Computed values

According to BEEF-vdW, Hf2RePt in P4/mmm, no. 123 has a cell volume per atom of 18.0 A^3/atom.
At the DFT-r2SCAN level, UNi4Al in F-43m, no. 216 shows a lowest optical phonon frequency at Γ (imaginary shown as negative) of -51.89 1/cm.